DFT results

According to a collision-limit estimate on PBE0-D3(BJ), the gas-phase reaction [Ge(OiPr)2]2 → 2 Ge(OiPr)2 (remark: not checked against measurements) has a log10 of an upper bound on the high-pressure rate constant in s⁻¹ at 200 °C of 10.0 and a log10 of an upper bound on the high-pressure rate constant in s⁻¹ at 300 °C of 11.9.
At the rev-vdW-DF2 level, F adsorbed on free-standing monolayer 1T-ZrS2 (remark: depends on the cell's size; not checked against measurements) shows a binding energy of the free neutral atom to the sheet (positive if bound) of 3.05 eV.
At the r2SCAN + one-dimensional multiphonon theory with HSE06 coupling level, Mn_Si in zinc blende SiGe (ordered compound, not a random alloy, M_tot(q = +1) = 2 μB, M_tot(q = 0) = 3 μB) (remark: may be a broken-symmetry spin state; one charge would lose its carrier to a band; such values missed their lab check badly, and real capture can be far faster) shows a σ_p (direct multiphonon, 300 K, q = 0) of 1.1e-17 cm².
At the transition-state theory on optB88-vdW//r2SCAN+rVV10 level, the reaction [C4H10O3P]H* + Hf(NMe2)4 → [C4H10O3P]Hf(NMe2)3* + HNMe2 (Hf(NMe2)4 = tetrakis(dimethylamido)hafnium) at a full inhibitor layer of butylphosphonic acid (bound by BuPO3H2 → PC4H10O3* + ½ H2; 5.7 per nm²) on clean (0001) surface of ruthenium (at a gas pressure of 10 Pa, in a 1.57 nm² simulation cell) (remark: not checked against measurements; a lower path may exist; from a constrained structure, not a true saddle; the reference layer relaxed to a lower form; with estimated vibrations) shows an Arrhenius activation energy E_a with the adsorbed state as initial state, T = 250 °C of 5.81 eV, a log10 of the first-order rate constant for reaction of the adsorbed species, in s⁻¹, at 250 °C of -47.4 and a log10 of the reactive sticking probability at 250 °C of -58.3.
At the DFT (r2SCAN) level, the Co adatom on Si-terminated fluorite CoSi2(111) (most stable bulk-truncated termination) (remark: this method missed its lab check on pure metals' adatoms; a lower form of the defect may exist; this ideal face wouldn't be stable in equilibrium) shows a barrier height for migration of 1.46 eV and an effective diffusion barrier, formation energy plus migration barrier, stoichiometric crystal at 300 °C of 2.01 eV.
According to r2SCAN+rVV10, polar orthorhombic (Pca21) HfO2 with Sc on 9.38% of the cation sites and P on 9.38% of the cation sites (stress-free, one quasi-random Hf26Sc3P3O64 cell) (remark: not checked against measurements) has a computed energy gap (counting any defect levels) of 4.4 eV.
At the B2GP-PLYP-D3(BJ)//ωB97X-D3(BJ) level, gaseous IrHF⁻ (triplet, anion of: fluorohydridoiridium) (remark: the singlet is spin-contaminated, so the true gap is probably about twice this) shows an E(singlet) − E(triplet) of 0.46 eV.
At the DFT (r2SCAN) level, a Zn atom (bonded to 4 O at 1.94 to 2.02 Å) in a-In–Ga–Zn–O with cation ratio In:Ga:Zn = 1:1:4 (pristine structure from quench run 3) (remark: such values missed their lab check; a learned potential made the glass) shows a ⁶⁷Zn quadrupolar coupling constant C_Q of 21.3 MHz and an electric-field-gradient (EFG) asymmetry η of 0.49.
According to DFT (r2SCAN), Br_O in hexagonal La2O3 (Wyckoff 1a site, coordinated by 6 La and 6 O, mean neighbour distance 2.94 Å) has a QTAIM charge of the Br atom with the defect in the +1 charge state of -0.70 e.
According to ωB97M-V without VV10//ωB97X-D3(BJ), gaseous As(NH2) (name: amidoarsenic) (remark: a ground state's spin is unsure) has a total dipole moment of 1.34 D.
At the ωB97M-V//ωB97X-D3(BJ) level, the gas-phase dissociative ionization e⁻ + VO(OH)2 → VO(OH)⁺ + OH + 2 e⁻ (remark: not checked against measurements) shows a thermodynamic threshold energy at 0 K of 12.73 eV.
According to hybrid DFT (HSE06), Fe_Zn in ZnO (charge +1, spin 5/2, about C3v symmetry, nucleus: Fe with 4 O at 1.89 to 1.90 Å, part of the defect and with the most spin) (remark: transition-metal guests' couplings missed their lab check; the orbital term is left out, and may be large) has a ⁵⁷Fe hyperfine principal value of smallest magnitude of -18.9 MHz, a principal component of the ⁵⁷Fe hyperfine tensor (second largest in magnitude) of -19.0 MHz, a ⁵⁷Fe HFC tensor eigenvalue of greatest magnitude of -19.0 MHz and a core-polarization contribution to the ⁵⁷Fe isotropic hyperfine coupling constant of -28.4 MHz.
According to PBE0-D3(BJ)//ωB97X-D3(BJ), gaseous RuMeF (name: fluoro(methyl)ruthenium) (remark: not checked against measurements) has a vertical IP of 9.29 eV, an adiabatic ionization potential of 8.39 eV and a vertical electron affinity of 1.54 eV.
At the HSE06 on r2SCAN geometries level, a Ga atom (bonded to 4 O; 3.93 Å from the defect) at an O vacancy (charge 0; the missing O was bonded to 1 In, 1 Ga and 1 Zn; nearest metals Zn at 1.7 Å, In at 2.0 Å, Ga at 2.6 Å, Zn at 3.2 Å and Ga at 3.6 Å) in a-In–Ga–Zn–O with cation ratio In:Ga:Zn = 1:3:2 (remark: such values missed their lab check; a learned potential made the glass) shows a nuclear quadrupole coupling constant C_Q of ⁷¹Ga of 10.2 MHz.
At the rev-vdW-DF2 level, Al(CH2CHCH2)Cl2 adsorbed on the Al/Ir-terminated IrAl(110) surface (remark: this method missed its lab check on binding energies) shows a Gibbs free energy change on adsorption (harmonic) at 200 °C and 10 Pa of -1.36 eV, a Gibbs free energy change on adsorption (harmonic) at 300 °C and 10 Pa of -1.05 eV and a Gibbs free energy change on adsorption (harmonic) at 400 °C and 10 Pa of -0.74 eV.
According to r2SCAN+rVV10, an unsupported (101) nanosheet comprising 4 cationic layers of t-Hf0.5Zr0.5O2 (P42/nmc) (bare slab with cations ordered in alternating Hf and Zr planes, Miller indices for a 3.6 × 3.6 × 5.2 Å cell) (remark: this method missed its lab check) has a Δd_1,2/d_bulk (cation layers counted from the higher-vacuum-level face) of -1.9 %, a Δd_2,3/d_bulk (cation layers counted from the higher-vacuum-level face) of -0.4 % and a Δd_3,4/d_bulk (cation layers counted from the higher-vacuum-level face) of -2.0 %.
According to rev-vdW-DF2 on r2SCAN+rVV10 geometries, the reaction Si-H + HF → Si-F + H2 of one molecule with one Si-H bond in a-SiCN:H (39 at.% H, Si36N22C28H54) (at one 1.5 Å bond picked for a low product, with the attacked Si bonded to 1 H, 2 N and 1 C, and the leaving H to 1 Si) (remark: not checked against measurements; the glass is a bond-switching model) has an encounter complex energy relative to the infinitely separated molecule and glass of -0.38 eV.
According to r2SCAN+rVV10, a vacancy of Se in free-standing monolayer 2H-MoSe2 (remark: not checked against measurements) has an E^f[X^0] with μ_Se fixed at bulk elemental Se of 2.87 eV, an energy of formation when neutral, molybdenum-rich environment of 1.84 eV and an energy of formation when neutral, selenium-rich environment of 2.87 eV.
According to PBE0-D3(BJ)/SMD//B3LYP-D4 with 12 explicit outer waters, the ionic dissociation of HNO2 in liquid H2O yielding NO2⁻ + H⁺ (ligand, in any protonation state: nitrite) (remark: the method's mean absolute error on like measurements is 1.6 log units) has a −log₁₀ K_a (T = 25 °C) of 1.1.
According to HISS, N on O's site in amorphous In-Ga-Zn oxide (In:Ga:Zn = 10:1:1) (at an O site originally bonded to Zn at 2.03 Å, In at 2.13 Å, In at 2.16 Å, In at 2.37 Å) (remark: a learned potential made the glass; not checked against measurements, and a related check on crystals missed; a single hole may be bound too weakly; one site in one model; includes a lasting rearrangement of the glass) has a (1+/0) charge transition level below the CBM of 0.86 eV and a (1+/0) charge transition level above the VBM of 2.05 eV.
According to r2SCAN+rVV10//rev-vdW-DF2, the (210) surface of CoSi in P213 (outer planes as cut: CoSi/Co/Si/CoSi at depths of 0.0/0.2/0.3/0.4 Å) (remark: not checked against measurements) has a surface energy per unit area of 2.4 J/m².
At the DD-RSH-CAM level, Sb_Ga in ZnInGaO4 in R3m, no. 160 shows a r_min(Sb–O), charge state q = +2 of 1.90 Å, an off-center displacement of Sb (charge state +2) of 0.01 Å, a r_min(Sb–O), charge state q = 0 of 2.08 Å and an off-center displacement of Sb (charge state 0) of 0.05 Å.
According to HSE06 on r2SCAN geometries, a Zn atom (bonded to 4 O at 1.91 to 2.20 Å) in a-In–Ga–Zn–O with cation ratio In:Ga:Zn = 5:1:3 (pristine structure from quench run 1) (remark: such values missed their lab check; a learned potential made the glass) has a ⁶⁷Zn quadrupolar coupling constant C_Q of 33.4 MHz.
According to r2SCAN with a full core hole, an O atom (of a hydroxyl; neighbours Zn at 2.01 Å (which has 4 O), In at 2.17 Å (5 O), Zn at 2.32 Å (5 O); H at 0.990 Å; 0.99 Å from the defect) at interstitial H (charge +1; as a hydroxyl; nearest metals Zn at 2.4 Å, Zn at 2.4 Å, In at 2.5 Å, Zn at 2.8 Å and In at 2.9 Å) in amorphous In-Ga-Zn oxide (In:Ga:Zn = 5:1:6) (1 eV broadening, energy scale calibrated to ZnO's measured peak) (remark: such values missed their lab check; a learned potential made the glass) has an onset energy of the oxygen K-edge NEXAFS spectrum at the 0.25 Mb level of 533.19 eV, a centroid energy of the O K-edge absorption spectrum between 528 and 548 eV of 539.40 eV, a position of the 1st of 3 absorption peaks at the O K edge of 537.3 eV, an absorption peak position E_peak at the O K edge (peak 2 of 3) of 539.6 eV and an energy of the 3rd of 3 peaks in the O K-edge XAS spectrum of 544.9 eV.